## intermetallic Mg4PdPt3 (space group No. 123)
phonons alone in PBEsol, at 300 K results
electron mean free path λ (300 K): 43.0 nm